Relaxed structures from a DFT study of interstitial H in amorphous In-Hf oxide (In:Hf = 5:1)

They can include metastable forms and reference structures, such as a clean host or a free molecule. Learned potentials proposed many of the starting structures, and made any amorphous part.

A periodic cell (HHf10In50O95, charge +1), relaxed in r2SCAN:
156
Lattice="12.7366 0 0 0 12.7366 0 0 0 12.7366" pbc="T T T"
In 8.938 0.391 0.131
O 4.8 11.128 0.067
O 5.896 4.201 0.209
O 1.819 1.938 0.305
In 4.664 8.457 0.414
O 0.497 11.485 0.449
In 9.986 3.974 0.616
In 7.109 5.955 0.647
O 2.848 9.328 0.829
In 3.447 5.006 0.879
O 11.345 6.025 0.883
O 4.985 6.515 0.934
O 8.933 7.11 0.859
In 8.479 9.149 0.907
O 10.138 11.719 1.015
O 5.14 1.154 1.264
In 6.763 2.693 1.254
O 1.282 4.604 1.332
In 1.331 7.973 1.442
Hf 6.054 12.119 1.412
In 0.21 2.734 1.54
O 8.268 4.371 1.708
O 7.658 0.759 1.896
O 2.812 12.026 1.94
In 3.14 1.446 1.962
O 10.933 2.78 2.094
O 7.62 10.699 2.144
O 10.089 9.118 2.333
O 3.596 3.507 2.364
O 2.832 6.639 2.493
In 0.662 11.789 2.531
O 5.03 8.941 2.612
O 0.948 1.118 2.681
In 10.67 7.102 2.676
O 6.906 6.282 2.888
O 1.322 9.723 2.942
In 3.406 10.242 2.913
Hf 9.617 11.052 2.897
O 0.11 7.193 3.051
In 4.945 6.904 3.249
O 5.327 11.588 3.278
O 6.592 3.146 3.384
In 1.384 5.38 3.394
O 11.636 10.996 3.527
O 0.393 3.521 3.7
Hf 8.001 4.83 3.793
O 9.989 5.492 3.808
In 7.998 1.41 3.882
O 9.576 0.016 4.022
In 6.492 9.925 4.043
In 11.052 3.315 4.144
O 3.48 1.466 4.231
In 4.659 3.3 4.169
In 12.667 9.107 4.324
O 9.03 3.058 4.456
O 8.5 10.201 4.494
O 4.538 5.372 4.58
In 1.236 1.72 4.689
O 10.971 8.062 4.815
O 3.32 10.602 4.985
O 0.812 12.33 4.96
O 5.742 8.182 5.102
In 4.624 12.486 5.14
O 6.496 0.843 5.222
In 11.35 12.451 5.163
O 1.934 4.996 5.361
O 11.857 1.677 5.507
O 8.676 7.337 5.471
O 7.39 5.066 5.713
Hf 9.492 9.176 5.861
O 11.274 4.356 5.999
In 10.401 6.252 5.988
O 5.77 10.874 6.123
O 3.079 7.465 6.329
In 4.297 9.201 6.332
O 0.55 9.525 6.281
O 10.708 10.826 6.265
O 4.646 3.441 6.403
Hf 3.654 5.553 6.401
In 6.94 7.089 6.528
In 1.885 11.366 6.471
O 1.483 2.333 6.738
O 3.413 0.102 6.855
In 0.611 4.437 6.896
In 7.363 0.808 7.049
O 7.968 9.247 7.23
In 6.528 4.093 7.319
O 0.034 6.445 7.27
O 8.107 2.678 7.359
In 3.456 2.1 7.464
O 5.407 5.943 7.455
O 10.411 8.182 7.538
In 10.092 3.308 7.585
In 1.472 8.021 7.563
In 12.618 1.338 7.747
O 2.746 9.9 7.734
In 11.88 10.136 7.866
O 10.569 1.057 7.993
O 2.515 4.796 7.971
O 9.893 5.461 8.106
In 6.525 10.588 8.088
O 0.453 11.982 8.089
O 5.581 1.35 8.196
O 12.126 3.38 8.31
O 5.25 8.818 8.271
O 7.915 12.149 8.35
O 7.657 6.979 8.653
H 5.936 1.972 8.859
In 11.5 6.818 8.864
Hf 8.908 8.738 9.015
O 10.124 10.308 8.999
O 12.716 8.677 9.085
In 9.93 12.294 9.301
O 7.066 4.067 9.486
O 2.387 7.559 9.506
O 3.407 2.198 9.555
In 3.58 9.553 9.573
In 5.828 7.225 9.734
O 9.708 3.443 9.802
O 5.116 11.291 9.794
Hf 8.645 5.471 9.946
O 7.446 9.74 9.949
O 0.465 1.507 10.043
In 2.579 5.48 9.972
In 4.607 0.526 10.131
O 4.583 5.672 10.152
O 9.781 7.307 10.156
In 0.843 12.102 10.245
In 11.755 3.114 10.342
In 8.073 2.303 10.497
O 1.027 4.152 10.652
O 11.645 11.677 10.692
O 9.214 0.631 10.83
O 6.013 1.905 10.849
O 1.936 10.252 10.804
O 12.167 6.558 10.863
In 5.39 3.979 10.97
In 0.95 8.258 10.982
O 4.839 8.759 11.025
O 2.713 0.158 11.137
Hf 2.092 2.381 11.14
O 7.16 6.247 11.193
Hf 6.27 10.437 11.412
O 3.364 3.91 11.749
O 9.654 5.307 11.688
Hf 10.484 7.226 12.141
O 9.882 9.225 12.075
O 1.883 6.767 12.335
O 11.84 3.411 12.374
In 0.279 5.313 12.392
O 7.248 11.879 12.402
In 11.483 10.57 12.468
O 8.491 2.458 12.595
O 12.433 8.583 12.701
O 6.676 8.973 12.728
In 2.598 11.283 12.661

A periodic cell (HHf10In50O95, charge +1), relaxed in HSE06:
156
Lattice="12.7366 0 0 0 12.7366 0 0 0 12.7366" pbc="T T T"
O 6.653 8.991 0.003
In 8.921 0.356 0.119
O 4.79 11.137 0.068
O 5.977 4.174 0.171
O 1.825 1.958 0.316
In 4.664 8.441 0.424
O 0.504 11.476 0.452
In 9.992 3.966 0.608
In 7.109 5.935 0.641
O 8.891 7.112 0.829
O 2.862 9.323 0.844
In 3.406 5.01 0.884
O 11.334 6.054 0.886
O 4.97 6.489 0.908
In 8.466 9.142 0.898
O 10.132 11.708 1.011
O 5.146 1.142 1.273
In 6.774 2.676 1.26
O 1.262 4.617 1.339
In 1.328 7.986 1.442
Hf 6.053 12.105 1.421
In 0.231 2.743 1.552
O 8.284 4.36 1.699
O 7.655 0.747 1.899
O 2.815 12.014 1.943
In 3.148 1.436 1.957
O 10.975 2.829 2.094
O 7.625 10.683 2.144
O 3.617 3.495 2.331
O 10.07 9.091 2.334
O 2.825 6.623 2.488
In 0.671 11.782 2.518
O 5.016 8.918 2.631
O 0.95 1.108 2.683
In 10.686 7.104 2.691
O 6.88 6.241 2.871
In 3.406 10.234 2.924
Hf 9.614 11.026 2.892
O 0.115 7.204 3.049
O 1.325 9.722 2.954
In 4.94 6.882 3.235
O 5.332 11.561 3.289
O 6.588 3.124 3.38
In 1.366 5.395 3.4
O 11.647 10.989 3.512
O 0.412 3.517 3.719
Hf 8.004 4.802 3.771
O 9.977 5.513 3.814
In 8.004 1.381 3.884
O 9.581 12.729 4.012
In 4.654 3.297 4.144
In 6.49 9.91 4.062
O 3.488 1.466 4.212
In 11.068 3.301 4.155
In 12.67 9.116 4.337
O 9.043 3.039 4.39
O 8.498 10.177 4.49
O 4.511 5.36 4.56
In 1.24 1.701 4.686
O 10.985 8.058 4.833
O 3.326 10.593 4.993
O 0.814 12.326 4.979
O 5.746 8.18 5.119
In 11.359 12.438 5.137
In 4.635 12.476 5.137
O 6.521 0.808 5.227
O 1.902 5.051 5.367
O 11.855 1.657 5.495
O 8.681 7.35 5.503
O 7.406 5.061 5.695
Hf 9.504 9.181 5.874
O 11.262 4.358 6.003
In 10.369 6.236 5.981
O 5.757 10.86 6.133
In 4.3 9.196 6.345
O 0.558 9.524 6.289
O 10.735 10.827 6.257
O 4.646 3.43 6.383
Hf 3.651 5.547 6.389
O 3.091 7.464 6.371
In 6.942 7.073 6.52
In 1.898 11.366 6.476
O 1.478 2.33 6.726
O 3.415 0.118 6.823
In 0.609 4.445 6.896
In 7.346 0.837 7.067
O 7.984 9.273 7.24
O 8.126 2.694 7.309
In 6.534 4.084 7.293
O 0.062 6.435 7.332
O 5.421 5.918 7.417
In 3.453 2.104 7.453
In 10.097 3.315 7.617
In 1.472 8.026 7.575
O 10.412 8.195 7.551
In 12.622 1.341 7.743
O 2.749 9.903 7.741
In 11.89 10.15 7.87
O 10.59 1.075 8.031
O 2.527 4.77 7.955
O 9.897 5.467 8.112
In 6.528 10.592 8.086
O 0.465 11.995 8.102
O 5.585 1.388 8.199
O 12.138 3.381 8.306
O 5.244 8.832 8.291
O 7.917 12.148 8.309
O 7.645 7.001 8.65
H 5.923 1.966 8.908
In 11.492 6.84 8.868
Hf 8.908 8.76 9.015
O 10.137 10.33 8.997
O 12.718 8.692 9.084
In 9.916 12.307 9.299
O 3.378 2.167 9.538
O 7.088 4.065 9.471
O 2.369 7.556 9.524
In 3.572 9.558 9.579
In 5.828 7.241 9.744
O 9.723 3.434 9.814
O 5.107 11.312 9.797
In 2.586 5.479 9.933
Hf 8.636 5.485 9.94
O 7.442 9.757 9.953
In 4.592 0.535 10.14
O 0.468 1.524 10.064
O 4.584 5.671 10.105
O 9.766 7.317 10.155
In 11.776 3.129 10.337
In 0.838 12.12 10.259
In 8.077 2.323 10.53
O 1.051 4.176 10.659
O 11.646 11.704 10.711
O 9.128 0.596 10.815
O 6.003 1.933 10.802
O 1.937 10.259 10.805
O 12.147 6.57 10.866
In 5.406 4.011 10.962
In 0.938 8.262 10.984
O 4.827 8.765 11.03
Hf 2.101 2.395 11.148
O 2.706 0.162 11.154
O 7.14 6.248 11.178
Hf 6.246 10.44 11.41
O 9.633 5.308 11.689
O 3.388 3.92 11.751
Hf 10.462 7.225 12.144
O 9.883 9.229 12.091
O 11.845 3.442 12.359
In 0.265 5.332 12.396
O 1.846 6.788 12.365
O 7.229 11.868 12.416
In 11.485 10.575 12.463
O 8.519 2.425 12.612
O 12.443 8.612 12.694
In 2.598 11.27 12.665

A periodic cell (HHf10In50O95, charge +1), relaxed in r2SCAN:
156
Lattice="12.7366 0 0 0 12.7366 0 0 0 12.7366" pbc="T T T"
In 8.879 0.336 0.006
O 4.776 11.119 0.09
O 5.979 4.197 0.161
O 1.812 1.896 0.31
In 4.649 8.416 0.412
O 0.521 11.441 0.522
In 10.001 3.942 0.587
In 7.136 5.939 0.641
O 2.849 9.321 0.828
In 3.426 5.014 0.899
O 11.344 6.021 0.871
O 8.944 7.117 0.871
In 8.466 9.16 0.876
O 4.998 6.483 0.953
O 10.096 11.728 0.973
In 6.794 2.665 1.196
O 5.142 1.153 1.298
O 1.269 4.594 1.343
Hf 6.035 12.111 1.424
In 0.218 2.718 1.542
In 1.324 7.975 1.451
O 8.29 4.319 1.697
O 7.668 0.753 1.843
In 3.143 1.447 1.966
O 2.827 12.019 1.96
O 10.95 2.787 2.096
O 7.609 10.685 2.143
O 10.1 9.129 2.295
O 3.592 3.511 2.371
O 2.818 6.636 2.488
O 5.038 8.909 2.616
In 0.693 11.786 2.588
O 0.964 1.124 2.699
In 10.63 7.09 2.656
O 6.932 6.25 2.892
In 3.407 10.208 2.894
Hf 9.607 11.053 2.871
O 0.079 7.182 3.046
O 1.321 9.695 2.952
In 4.966 6.882 3.242
O 5.319 11.55 3.28
O 6.6 3.123 3.359
In 1.365 5.38 3.392
O 11.625 10.984 3.514
O 0.392 3.516 3.723
In 8.002 1.386 3.846
Hf 7.986 4.781 3.808
O 9.963 5.489 3.82
O 9.592 0.016 3.99
In 6.492 9.899 4.038
In 11.053 3.297 4.146
O 3.488 1.46 4.225
In 4.672 3.295 4.158
In 12.635 9.086 4.305
O 9.034 3.021 4.474
O 8.499 10.197 4.474
O 4.552 5.373 4.573
In 1.265 1.723 4.702
O 10.933 8.06 4.811
O 0.807 12.315 4.931
O 3.301 10.566 4.965
O 5.766 8.157 5.123
In 11.349 12.446 5.147
In 4.588 12.457 5.119
O 6.49 0.787 5.158
O 1.939 5.01 5.349
O 11.881 1.66 5.538
O 8.668 7.331 5.551
O 7.367 4.991 5.744
Hf 9.462 9.187 5.87
O 11.262 4.341 5.995
In 10.417 6.248 5.97
O 5.742 10.857 6.122
O 3.071 7.454 6.309
In 4.277 9.175 6.303
O 0.534 9.504 6.262
O 10.692 10.835 6.254
O 4.624 3.453 6.375
Hf 3.658 5.541 6.396
In 1.85 11.323 6.448
In 6.928 7.009 6.551
O 1.545 2.363 6.738
O 3.334 0.062 6.799
In 0.617 4.468 6.875
In 7.144 0.893 7.058
O 12.711 6.476 7.211
O 8.003 9.352 7.275
In 6.483 4.013 7.391
In 3.533 2.038 7.468
O 8.121 2.637 7.468
O 5.396 5.902 7.507
In 10.102 3.327 7.599
In 1.469 7.999 7.554
O 10.417 8.271 7.573
In 12.688 1.383 7.732
O 2.728 9.881 7.723
In 11.855 10.095 7.83
O 2.474 4.901 7.967
O 10.655 1.112 8.073
O 9.889 5.49 8.101
In 6.423 10.522 8.088
O 0.414 11.973 8.102
O 5.497 1.389 8.164
O 12.157 3.432 8.293
O 5.202 8.771 8.271
O 7.828 12.137 8.302
O 7.662 7.054 8.659
In 11.487 6.837 8.855
O 12.723 8.678 9.085
Hf 8.931 8.836 9.053
O 10.178 10.411 9.083
H 7.844 12.452 9.238
O 7.067 4.128 9.524
O 2.383 7.568 9.509
In 10.303 12.397 9.462
O 3.433 2.31 9.578
In 3.552 9.553 9.57
In 5.819 7.204 9.74
O 9.741 3.438 9.802
O 5.106 11.31 9.779
Hf 8.636 5.525 9.948
In 4.729 0.635 10.016
O 0.493 1.526 10.009
In 2.583 5.491 9.979
O 7.43 9.805 9.953
O 4.578 5.663 10.226
O 9.793 7.351 10.15
In 0.931 12.121 10.21
In 11.808 3.183 10.318
In 8.037 2.341 10.398
O 8.777 0.398 10.583
O 1.055 4.163 10.668
O 1.925 10.26 10.815
O 12.168 6.548 10.853
O 11.74 11.842 10.883
O 6.052 1.891 11.026
In 5.338 3.904 10.963
In 0.948 8.252 10.982
O 4.808 8.754 11.023
O 2.767 0.177 11.09
Hf 2.116 2.367 11.149
O 7.2 6.341 11.198
Hf 6.209 10.421 11.419
O 9.65 5.322 11.68
O 3.361 3.885 11.82
Hf 10.489 7.23 12.136
O 9.895 9.241 12.063
O 1.885 6.767 12.339
O 11.859 3.407 12.361
In 0.282 5.315 12.403
O 7.213 11.817 12.432
O 8.607 2.397 12.494
In 11.508 10.555 12.551
O 12.431 8.568 12.701
O 6.653 8.951 12.724
In 2.603 11.308 12.667

A periodic cell (HHf10In50O95, charge +1), relaxed in HSE06:
156
Lattice="12.7366 0 0 0 12.7366 0 0 0 12.7366" pbc="T T T"
In 8.866 0.314 0.017
O 6.053 4.176 0.131
O 4.77 11.123 0.101
O 1.82 1.918 0.319
In 4.654 8.408 0.423
O 0.529 11.43 0.536
In 10.006 3.938 0.581
In 7.136 5.926 0.638
O 8.912 7.12 0.847
O 2.863 9.314 0.846
In 3.386 5.014 0.9
O 11.334 6.044 0.871
O 4.979 6.464 0.927
In 8.458 9.153 0.866
O 10.095 11.718 0.972
In 6.796 2.655 1.217
O 5.147 1.141 1.306
O 1.249 4.604 1.347
Hf 6.037 12.101 1.434
In 0.237 2.724 1.55
In 1.323 7.983 1.451
O 8.304 4.312 1.691
O 7.662 0.748 1.856
In 3.15 1.437 1.961
O 2.831 12.007 1.967
O 10.988 2.83 2.094
O 7.618 10.676 2.137
O 3.613 3.499 2.338
O 10.081 9.103 2.298
O 2.807 6.619 2.481
O 5.027 8.886 2.636
In 0.704 11.779 2.588
O 0.969 1.116 2.698
In 10.644 7.093 2.661
O 6.905 6.215 2.872
In 3.407 10.198 2.905
Hf 9.605 11.028 2.87
O 0.08 7.19 3.043
O 1.324 9.689 2.966
In 4.956 6.859 3.222
O 5.328 11.526 3.294
O 6.594 3.103 3.363
In 1.345 5.392 3.395
O 11.632 10.972 3.502
O 0.408 3.51 3.738
Hf 7.992 4.76 3.783
O 9.949 5.518 3.823
In 8.007 1.361 3.857
O 9.595 12.73 3.984
In 4.664 3.295 4.135
In 6.487 9.884 4.056
O 3.498 1.462 4.208
In 11.071 3.273 4.156
In 12.637 9.09 4.317
O 9.048 3.009 4.405
O 8.494 10.169 4.47
O 4.521 5.364 4.551
In 1.27 1.702 4.697
O 10.947 8.057 4.834
O 0.808 12.303 4.93
O 3.309 10.55 4.97
O 5.769 8.158 5.141
In 4.602 12.447 5.12
In 11.357 12.431 5.124
O 6.521 0.744 5.174
O 1.905 5.06 5.352
O 11.88 1.637 5.523
O 8.678 7.347 5.594
O 7.379 5 5.718
Hf 9.474 9.196 5.886
O 11.244 4.338 5.996
In 10.393 6.232 5.956
O 5.724 10.843 6.143
O 10.716 10.837 6.248
O 3.077 7.452 6.35
In 4.277 9.168 6.319
O 0.538 9.507 6.269
O 4.627 3.446 6.356
Hf 3.652 5.535 6.383
In 1.86 11.318 6.443
In 6.927 7 6.541
O 1.534 2.358 6.723
O 3.322 0.075 6.754
In 0.611 4.476 6.876
In 7.138 0.914 7.076
O 12.726 6.47 7.259
O 8.02 9.394 7.289
In 3.526 2.039 7.446
O 8.129 2.659 7.392
In 6.494 4.023 7.358
O 5.406 5.885 7.464
In 10.101 3.336 7.629
In 1.464 8.005 7.564
O 10.419 8.298 7.593
In 12.689 1.386 7.729
O 2.729 9.883 7.731
In 11.86 10.11 7.838
O 2.481 4.871 7.95
O 10.675 1.121 8.108
O 5.471 1.381 8.142
O 9.893 5.497 8.108
In 6.418 10.525 8.097
O 0.431 11.986 8.11
O 12.163 3.432 8.289
O 5.195 8.782 8.293
O 7.788 12.159 8.317
O 7.647 7.076 8.656
In 11.475 6.86 8.857
O 12.725 8.692 9.085
Hf 8.931 8.864 9.056
O 10.182 10.443 9.079
H 7.85 12.464 9.249
O 7.092 4.118 9.503
O 2.363 7.557 9.523
In 10.324 12.415 9.495
O 3.393 2.266 9.551
In 3.541 9.549 9.576
O 9.752 3.425 9.81
In 5.82 7.223 9.755
O 5.093 11.326 9.787
In 2.591 5.482 9.94
Hf 8.625 5.541 9.942
In 4.727 0.65 9.999
O 0.49 1.538 10.025
O 7.421 9.816 9.963
O 4.584 5.656 10.168
O 9.776 7.364 10.151
In 0.945 12.131 10.213
In 11.825 3.187 10.313
In 8.051 2.354 10.449
O 8.789 0.41 10.594
O 1.075 4.181 10.672
O 1.929 10.258 10.819
O 12.148 6.558 10.853
O 11.765 11.835 10.888
O 6.046 1.918 10.98
In 5.364 3.938 10.962
In 0.934 8.25 10.983
O 4.798 8.759 11.03
O 2.756 0.175 11.108
Hf 2.125 2.374 11.151
O 7.177 6.336 11.188
Hf 6.184 10.432 11.419
O 9.632 5.324 11.678
O 3.387 3.892 11.812
Hf 10.473 7.23 12.135
O 9.9 9.246 12.079
O 11.858 3.435 12.346
In 0.269 5.329 12.401
O 1.847 6.783 12.367
O 7.194 11.828 12.432
O 8.621 2.371 12.52
In 11.517 10.558 12.554
O 12.44 8.59 12.695
O 6.637 8.973 12.733
In 2.601 11.294 12.676

A periodic cell (HHf10In50O95, charge -1), relaxed in r2SCAN:
156
Lattice="12.7366 0 0 0 12.7366 0 0 0 12.7366" pbc="T T T"
O 12.503 8.623 0.019
O 4.873 11.205 0.12
In 9.112 0.549 0.292
O 1.789 1.982 0.313
O 5.786 4.278 0.397
In 4.732 8.563 0.351
O 0.524 11.539 0.471
In 9.953 3.985 0.603
In 7.08 5.973 0.721
O 8.839 7.171 0.797
In 8.518 9.235 0.831
O 2.894 9.383 0.831
In 3.421 5.055 0.858
O 11.285 6.038 0.895
O 4.974 6.624 0.93
O 10.15 11.654 1.053
In 6.747 2.714 1.283
O 1.204 4.647 1.323
O 5.139 1.202 1.389
In 1.36 7.987 1.439
Hf 6.133 12.209 1.431
In 0.164 2.748 1.513
O 8.26 4.382 1.74
In 3.096 1.492 1.947
O 7.715 0.822 1.988
O 2.798 12.062 1.965
O 10.879 2.73 2.069
O 7.645 10.707 2.148
O 10.111 9.07 2.295
O 3.462 3.576 2.397
O 2.804 6.641 2.468
O 5.049 8.923 2.59
In 0.679 11.79 2.562
O 0.894 1.134 2.686
In 10.69 7.08 2.715
In 3.436 10.263 2.886
Hf 9.658 10.994 2.937
O 6.889 6.268 2.954
O 1.356 9.712 2.969
O 0.117 7.198 3.071
In 4.91 6.899 3.224
O 5.31 11.577 3.187
O 6.551 3.136 3.44
In 1.387 5.348 3.397
O 11.661 10.936 3.557
O 0.334 3.508 3.69
Hf 7.968 4.781 3.855
O 9.975 5.477 3.852
In 6.535 9.79 3.882
O 9.589 12.699 4.047
In 7.949 1.345 4.072
In 4.599 3.359 4.14
O 3.436 1.488 4.191
In 11.025 3.268 4.153
O 9.015 3.03 4.396
In 12.691 9.067 4.359
O 8.538 10.063 4.457
O 4.425 5.424 4.556
In 1.2 1.733 4.7
O 10.968 8.027 4.858
O 0.837 12.317 4.915
O 3.393 10.552 4.992
In 4.594 12.538 5.001
O 5.736 8.119 5.12
In 11.369 12.395 5.188
O 6.524 0.666 5.385
O 1.831 4.981 5.394
O 11.832 1.621 5.57
O 8.699 7.253 5.64
O 5.98 10.831 5.723
H 6.656 11.54 5.711
O 7.285 4.918 5.766
Hf 9.497 9.137 5.928
O 11.241 4.264 6.046
In 10.469 6.196 6.019
O 4.495 3.473 6.306
O 2.975 7.453 6.317
In 4.262 9.098 6.313
O 0.504 9.559 6.312
O 10.704 10.807 6.31
Hf 3.587 5.534 6.421
In 1.879 11.336 6.443
In 6.898 6.921 6.553
O 1.494 2.327 6.75
O 3.455 0.028 6.765
In 0.549 4.43 7.004
O 8.14 2.513 7.245
O 12.625 6.469 7.241
O 7.959 9.303 7.245
In 3.511 2.012 7.42
In 6.408 3.793 7.382
In 7.236 0.644 7.543
O 5.328 5.876 7.481
In 1.393 8.05 7.582
In 10.043 3.266 7.677
O 10.396 8.306 7.663
O 2.74 9.896 7.711
In 12.652 1.382 7.817
O 2.412 4.927 8.001
In 6.553 10.742 8.047
O 9.86 5.478 8.144
In 11.793 10.279 8.056
O 0.513 12.017 8.074
O 5.541 1.731 8.208
O 5.262 8.988 8.204
O 10.672 1.101 8.343
O 12.071 3.383 8.454
O 7.59 7.043 8.692
In 11.432 6.843 8.911
Hf 8.86 8.818 9.038
O 9.902 10.54 8.987
O 12.674 8.712 9.106
O 3.227 2.207 9.486
O 7.015 4.098 9.464
O 2.362 7.633 9.496
O 8.004 0.384 9.603
In 3.611 9.697 9.552
In 5.796 7.308 9.747
O 9.536 3.434 9.841
In 10.008 12.431 9.753
Hf 8.593 5.45 9.949
O 7.398 9.858 9.925
O 5.045 11.471 9.894
In 2.544 5.557 10.013
In 4.72 0.805 10.057
O 0.464 1.475 10.101
O 4.526 5.809 10.226
O 9.683 7.338 10.186
In 0.968 12.136 10.237
In 7.894 2.236 10.472
In 11.415 2.614 10.473
O 11.844 11.343 10.541
O 1.063 4.213 10.667
O 1.998 10.281 10.833
O 12.124 6.65 10.892
In 0.957 8.317 10.988
O 4.878 8.868 10.973
Hf 2.071 2.47 11.131
In 5.461 4.185 11.072
O 2.764 0.216 11.17
O 5.891 2.085 11.174
O 7.05 6.13 11.233
O 10.331 0.949 11.377
Hf 6.306 10.674 11.382
O 9.616 5.33 11.692
O 3.404 3.939 11.772
O 9.943 9.264 12.034
Hf 10.435 7.227 12.147
In 0.23 5.303 12.33
O 1.872 6.768 12.312
O 11.81 3.451 12.353
O 7.38 12.037 12.413
In 11.559 10.576 12.495
O 8.395 2.487 12.564
O 6.712 9.143 12.654
In 2.655 11.37 12.664

A periodic cell (HHf10In50O95, charge -1), relaxed in HSE06:
156
Lattice="12.7366 0 0 0 12.7366 0 0 0 12.7366" pbc="T T T"
O 12.543 8.657 0.019
O 4.864 11.212 0.125
In 9.089 0.512 0.272
O 1.788 2.003 0.32
O 5.846 4.266 0.358
In 4.736 8.555 0.369
O 0.529 11.529 0.49
In 9.954 3.967 0.589
In 7.078 5.956 0.717
O 8.796 7.173 0.773
In 8.508 9.228 0.825
In 3.375 5.064 0.856
O 11.274 6.06 0.895
O 4.96 6.608 0.921
O 2.914 9.381 0.852
O 10.141 11.639 1.049
In 6.751 2.701 1.278
O 1.18 4.655 1.332
O 5.146 1.193 1.381
In 1.364 7.999 1.44
Hf 6.13 12.198 1.435
In 0.178 2.757 1.524
O 8.275 4.37 1.728
In 3.104 1.486 1.935
O 7.714 0.809 1.986
O 2.801 12.056 1.968
O 10.913 2.78 2.073
O 7.646 10.689 2.153
O 10.096 9.043 2.295
O 3.491 3.564 2.356
O 2.791 6.629 2.466
O 5.046 8.907 2.621
In 0.691 11.786 2.563
O 0.897 1.129 2.686
In 10.705 7.078 2.726
O 6.868 6.231 2.943
In 3.44 10.261 2.899
Hf 9.658 10.968 2.932
O 1.366 9.712 2.985
O 0.118 7.209 3.071
In 4.906 6.879 3.209
O 5.305 11.566 3.191
O 6.548 3.118 3.426
In 1.361 5.365 3.401
O 11.668 10.926 3.549
O 0.348 3.504 3.709
Hf 7.971 4.751 3.83
O 9.959 5.498 3.859
In 6.534 9.785 3.903
O 9.59 12.672 4.043
In 7.961 1.321 4.06
In 4.598 3.356 4.111
O 3.444 1.487 4.166
In 11.038 3.255 4.165
O 9.026 3.006 4.358
In 12.694 9.072 4.366
O 8.545 10.032 4.45
O 4.401 5.413 4.532
In 1.2 1.715 4.694
O 10.982 8.021 4.878
O 0.838 12.308 4.921
O 3.406 10.543 5.004
In 4.599 12.544 4.993
O 5.743 8.118 5.148
In 11.374 12.383 5.17
O 6.545 0.644 5.372
O 1.798 5.031 5.396
O 11.83 1.602 5.552
O 7.304 4.906 5.746
O 8.705 7.269 5.694
O 5.996 10.841 5.718
H 6.639 11.578 5.696
Hf 9.51 9.144 5.941
O 11.226 4.269 6.047
In 10.447 6.187 6.017
O 4.486 3.454 6.272
In 4.263 9.091 6.328
O 0.523 9.553 6.308
O 10.729 10.813 6.316
Hf 3.582 5.517 6.403
O 2.994 7.446 6.37
In 1.887 11.334 6.445
In 6.893 6.89 6.541
O 3.444 0.047 6.731
O 1.484 2.322 6.734
In 0.541 4.44 7.003
O 8.143 2.519 7.251
O 12.636 6.466 7.284
O 7.991 9.358 7.26
In 3.5 2.019 7.408
In 6.407 3.791 7.364
O 5.342 5.816 7.436
In 7.221 0.658 7.553
In 1.392 8.054 7.593
In 10.042 3.277 7.701
O 10.402 8.326 7.682
O 2.738 9.9 7.721
In 12.659 1.389 7.82
O 2.421 4.889 7.984
In 6.559 10.755 8.036
In 11.801 10.285 8.062
O 0.517 12.025 8.083
O 5.527 1.75 8.192
O 9.861 5.485 8.152
O 5.259 9.021 8.213
O 10.697 1.121 8.377
O 12.076 3.383 8.443
O 7.567 7.07 8.685
In 11.425 6.864 8.918
Hf 8.858 8.84 9.04
O 9.927 10.551 9.011
O 12.681 8.727 9.107
O 3.207 2.179 9.475
O 7.021 4.104 9.461
O 2.339 7.619 9.509
O 8.026 0.42 9.596
In 3.613 9.714 9.554
O 9.54 3.436 9.849
In 5.81 7.325 9.79
In 10.012 12.441 9.751
Hf 8.582 5.462 9.942
O 7.396 9.88 9.932
O 5.025 11.492 9.911
In 4.712 0.817 10.044
In 2.557 5.554 9.971
O 0.463 1.489 10.111
O 4.535 5.803 10.181
O 9.666 7.342 10.183
In 0.968 12.147 10.246
In 7.891 2.253 10.474
In 11.402 2.589 10.474
O 11.857 11.364 10.569
O 1.097 4.241 10.678
O 2.007 10.282 10.835
O 12.105 6.662 10.899
In 0.954 8.316 10.992
O 4.867 8.872 10.98
O 5.883 2.096 11.136
Hf 2.072 2.479 11.135
In 5.457 4.192 11.061
O 2.742 0.215 11.187
O 7.043 6.156 11.221
O 10.328 0.932 11.387
Hf 6.28 10.675 11.381
O 9.589 5.325 11.694
O 3.421 3.942 11.78
Hf 10.404 7.213 12.149
O 9.952 9.255 12.058
O 11.806 3.464 12.332
In 0.222 5.313 12.325
O 1.848 6.776 12.345
O 7.363 12.029 12.414
In 11.568 10.574 12.499
O 8.398 2.456 12.565
O 6.694 9.158 12.667
In 2.648 11.36 12.671
